{"formula": "monoclinic La2NiSnN", "sg": "P2_1/m", "xc": "r²SCAN", "number of 5d electrons per lanthanum atom in filled states": 1.8, "lanthanum 5d band centre (filled states only, Fermi level at zero) [eV]": -2.19, "number of 4f electrons per lanthanum atom in filled states": 0.2, "lanthanum 4f band centre (filled states only, Fermi level at zero) [eV]": -1.73, "number of 3d electrons per nickel atom in filled states": 8.8, "nickel 3d band centre (filled states only, Fermi level at zero) [eV]": -1.64}
{"formula": "Na3Cd2RuO6", "sg": "C2/m", "xc": "r²SCAN", "number of 4d electrons per cadmium atom in filled states": 9.9, "centroid of the occupied Cd 4d PDOS (E_VBM = 0) [eV]": -6.81, "number of 4d electrons per ruthenium atom in filled states": 5.5, "centroid of the occupied Ru 4d PDOS (E_VBM = 0) [eV]": -3.88, "number of 2p electrons per oxygen atom in filled states": 5.1, "centroid of the occupied O 2p PDOS (E_VBM = 0) [eV]": -2.34}
{"formula": "orthorhombic VMoRhPt", "sg": "Pmmm", "xc": "r²SCAN", "number of 3d electrons per vanadium atom in filled states": 3.8, "vanadium 3d band centre (filled states only, Fermi level at zero) [eV]": -1.94, "number of 4d electrons per molybdenum atom in filled states": 5.2, "molybdenum 4d band centre (filled states only, Fermi level at zero) [eV]": -2.77, "number of 4d electrons per rhodium atom in filled states": 8.2, "rhodium 4d band centre (filled states only, Fermi level at zero) [eV]": -3.24}
{"formula": "monoclinic Ca8GaAl2", "sg": "C2/m", "xc": "r²SCAN", "number of 4s electrons per gallium atom in filled states": 1.6, "gallium 4s band centre (filled states only, Fermi level at zero) [eV]": -5.87, "number of 4p electrons per gallium atom in filled states": 3.8, "gallium 4p band centre (filled states only, Fermi level at zero) [eV]": -1.19, "number of 3p electrons per aluminum atom in filled states": 3.8, "aluminum 3p band centre (filled states only, Fermi level at zero) [eV]": -1.15}
{"formula": "monoclinic Sr2Ca3Sb4", "sg": "P2_1/c", "xc": "r2SCAN+rVV10", "number of 5s electrons per antimony atom in filled states": 1.8, "centroid of the occupied Sb 5s PDOS (E_VBM = 0) [eV]": -8.70, "number of 5p electrons per antimony atom in filled states": 4.7, "centroid of the occupied Sb 5p PDOS (E_VBM = 0) [eV]": -1.85}
{"formula": "tetragonal CaMg6Zr", "sg": "P4/mmm", "xc": "r²SCAN", "number of 4d electrons per zirconium atom in filled states": 3.9, "zirconium 4d band centre (filled states only, Fermi level at zero) [eV]": -1.12}
{"formula": "orthorhombic BaIn2O4", "sg": "Pnma", "xc": "r²SCAN", "number of 5p electrons per barium atom in filled states": 5.8, "centroid of the occupied Ba 5p PDOS (E_VBM = 0) [eV]": -10.30, "number of 5s electrons per indium atom in filled states": 0.6, "centroid of the occupied In 5s PDOS (E_VBM = 0) [eV]": -4.26, "number of 5p electrons per indium atom in filled states": 0.8, "centroid of the occupied In 5p PDOS (E_VBM = 0) [eV]": -2.42}
{"formula": "Ca11Fe2N10", "sg": "Cm", "xc": "r²SCAN", "number of 3d electrons per iron atom in filled states": 6.2, "centroid of the occupied Fe 3d PDOS (E_VBM = 0) [eV]": -3.47, "number of 2p electrons per nitrogen atom in filled states": 4.6, "centroid of the occupied N 2p PDOS (E_VBM = 0) [eV]": -2.15}
{"formula": "NbNiGe", "sg": "Pnma", "xc": "r²SCAN", "number of 4p electrons per germanium atom in filled states": 3.1, "germanium 4p band centre (filled states only, Fermi level at zero) [eV]": -4.02}
{"formula": "triclinic LaPd6Sb3", "sg": "P1", "xc": "r²SCAN", "number of 5s electrons per antimony atom in filled states": 1.6, "antimony 5s band centre (filled states only, Fermi level at zero) [eV]": -9.84, "number of 5p electrons per antimony atom in filled states": 3.3, "antimony 5p band centre (filled states only, Fermi level at zero) [eV]": -3.92}
{"formula": "La2Ge5", "sg": "Cmmm", "xc": "r²SCAN", "number of 4p electrons per germanium atom in filled states": 2.6, "germanium 4p band centre (filled states only, Fermi level at zero) [eV]": -2.79}
{"formula": "triclinic TlSb2Cl7", "sg": "P-1", "xc": "r2SCAN+rVV10", "number of 6s electrons per thallium atom in filled states": 2.0, "centroid of the occupied Tl 6s PDOS (E_VBM = 0) [eV]": -2.93, "number of 6p electrons per thallium atom in filled states": 0.7, "number of 5s electrons per antimony atom in filled states": 1.9, "centroid of the occupied Sb 5s PDOS (E_VBM = 0) [eV]": -7.00, "number of 5p electrons per antimony atom in filled states": 2.0}
{"formula": "Ac2MgMnS6", "sg": "P21/c", "xc": "r²SCAN", "number of 3d electrons per manganese atom in filled states": 5.3, "centroid of the occupied Mn 3d PDOS (E_VBM = 0) [eV]": -3.43, "number of 6d electrons per actinium atom in filled states": 1.8, "number of 5f electrons per actinium atom in filled states": 0.5, "centroid of the occupied Ac 5f PDOS (E_VBM = 0) [eV]": -3.16, "number of 3p electrons per sulfur atom in filled states": 4.8}
{"formula": "tetragonal Mg4IrAu3", "sg": "P4/mmm", "xc": "r²SCAN", "number of 5d electrons per iridium atom in filled states": 8.6, "iridium 5d band centre (filled states only, Fermi level at zero) [eV]": -2.15, "number of 5d electrons per gold atom in filled states": 9.8, "gold 5d band centre (filled states only, Fermi level at zero) [eV]": -5.05}
{"formula": "Sr3Au3Ga", "sg": "C2/m", "xc": "r²SCAN", "number of 5d electrons per gold atom in filled states": 9.8, "gold 5d band centre (filled states only, Fermi level at zero) [eV]": -4.75, "number of 4s electrons per gallium atom in filled states": 1.6, "gallium 4s band centre (filled states only, Fermi level at zero) [eV]": -6.03, "number of 4p electrons per gallium atom in filled states": 2.7, "gallium 4p band centre (filled states only, Fermi level at zero) [eV]": -2.47}
{"formula": "LaRu2B6", "sg": "Immm", "xc": "r²SCAN", "number of 2p electrons per boron atom in filled states": 2.4, "boron 2p band centre (filled states only, Fermi level at zero) [eV]": -5.06}